{"compound": "MnV2", "space_group": "I4/mmm, #139", "method": "HISS", "lowest q = 0 optical phonon frequency ν_opt (minus sign if imaginary) [1/cm]": 274.3}
{"compound": "PdKCsI2Cl2", "space_group": "P2/m, #10", "method": "SevenNet-l3i5 (machine-learned potential)", "Voigt–Reuss–Hill shear modulus [GPa]": 4.87, "VRH Young's modulus [GPa]": 12.62, "highest zone-center phonon frequency of the computed cell [1/cm]": 296.5, "Hill-averaged Poisson ratio": 0.296, "longitudinal wave velocity of the polycrystalline aggregate [km s⁻¹]": 2.164, "isotropic aggregate VS [km s⁻¹]": 1.164}
{"compound": "ZnYAsS", "space_group": "R-3m, #166", "method": "rVV10", "enthalpy of formation [eV per atom]": -1.19}
{"compound": "Sc2RbCsO4", "space_group": "P-6m2, #187", "method": "AM05", "effective mass of electrons [m₀]": 0.48}